BiIn₃Se₂Te₄ (R3m) was studied in r²SCAN+rVV10, where its density of states N(E) averaged over approximately EF ± 0.2 eV equals 0.188 states/eV per atom.
Cd4As2S (P3m1) was studied in PBEsol, where its density of states N(E) averaged over approximately EF ± 0.2 eV equals 0.090 states/eV per atom.
Within r2SCAN, 1T-PtSe2 (P-3m1) is found to have a density of states N(E) averaged over approximately EF ± 0.2 eV of 0.196 states/eV per atom and an average Fermi velocity of 4.654 10⁵ m/s.
Li2AgSn (F-43m) was studied in PBEsol, where its density of states N(E) averaged over approximately EF ± 0.2 eV equals 0.259 states/eV per atom and its average Fermi velocity equals 10.27 10⁵ m/s.
Within PBE, BaCaRu₂O₆ (P4/mmm) (remark: doubtful) is found to have a density of states N(E) averaged over approximately EF ± 0.2 eV of 0.530 states/eV per atom.
Within PBEsol, Ru₂CoCu (Pmmm) (-1.5% (001) biaxial strain) (remark: doubtful) is found to have a density of states N(E) averaged over approximately EF ± 0.2 eV of 1.375 states/eV per atom, an average Fermi velocity of 2.989 10⁵ m/s, an E_strain of 6.534 meV atom⁻¹ and a ⟨σ∥⟩ (tension positive) of -5.576 GPa.
Within PBEsol, η-AuSn₄ (Ccce) (+1.5% (010) biaxial strain) is found to have a density of states N(E) averaged over approximately EF ± 0.2 eV of 0.451 states/eV per atom, an E_strain of 2.309 meV atom⁻¹ and a ⟨σ∥⟩ (tension positive) of 1.031 GPa.
TiNbCN (R3m) was studied in PBE, where its density of states N(E) averaged over approximately EF ± 0.2 eV equals 0.356 states/eV per atom.
Within PBE+D4, BiSbO₂Te₂ (Cmmm) (pressure: 3 GPa) is found to have a density of states N(E) averaged over approximately EF ± 0.2 eV of 0.341 states/eV per atom.
Within PBEsol, ZrTiVN₃ (P3m1) (-0.8% [11̄00] uniaxial strain) is found to have a density of states N(E) averaged over approximately EF ± 0.2 eV of 0.489 states/eV per atom, an E_strain of 0.788 meV atom⁻¹ and an applied uniaxial stress (σ > 0 for tension) of -3.135 GPa.
HfN (Fm-3m) (on the lattice of TiN) was studied in LDA (VWN), where its density of states N(E) averaged over approximately EF ± 0.2 eV equals 0.245 states/eV per atom and its average Fermi velocity equals 12.87 10⁵ m/s.
Within PBE, rock-salt gallium monoarsenide (Fm3̄m) is found to have a density of states N(E) averaged over approximately EF ± 0.2 eV of 0.577 states/eV per atom, an average Fermi velocity of 9.306 10⁵ m/s and a relative energy vs. the sphalerite-type polymorph of 325.9 meV atom⁻¹.